DFT results

Task: estimate the r2SCAN result for Zr3MgN [Pm-3m, No. 221].
Answer: average DOS within approximately ±0.4 eV of the Fermi level 0.513 states/eV per atom

Task: estimate the rVV10 result for SnVS4 [P2/c, No. 13].
Answer: average DOS within approximately ±0.4 eV of the Fermi level 0.421 states/eV per atom and largest local magnetic moment (spin contribution) 0.918 μ_B

Q: What does r2SCAN give for the neutral Zr vacancy (VZr) in Zn3Ni2Zr [P6/mmm, No. 191] (supercell size: 36 atoms)?
A: The average DOS within approximately ±0.4 eV of the Fermi level is 0.602 states/eV per atom.

Task: estimate the SOGGA result for Zn4Cu3Ti [P4/mmm, No. 123].
Answer: average DOS within approximately ±0.4 eV of the Fermi level 0.492 states/eV per atom

Task: estimate the PBEsol result for a substitutional Sc impurity at the Hf site (ScHf) in Al3Ti2Hf2 [Cmmm, No. 65] (1-in-8 replacement).
Answer: average DOS within approximately ±0.4 eV of the Fermi level 0.652 states/eV per atom

Q: What does SOGGA give for a substitutional Au impurity at the Pd site (AuPd) (9-fold site) in Ga2Pd5Ba [Immm, No. 71] (1-in-20 replacement)?
A: The average DOS within approximately ±0.4 eV of the Fermi level is 0.346 states/eV per atom.

Q: What does r2SCAN give for Pd16In2Ti9 [C2/m, No. 12] (far configuration)?
A: The average DOS within approximately ±0.4 eV of the Fermi level is 0.462 states/eV per atom and the pairwise interaction energy ΔE_int (positive = repulsive) is 0.128 eV.

Task: estimate the PBEsol result for the neutral Ti vacancy (VTi) (site 2 of 2) in Ti2Se3 [P21/m, No. 11] (supercell size: 30 atoms).
Answer: average DOS within approximately ±0.4 eV of the Fermi level 0.619 states/eV per atom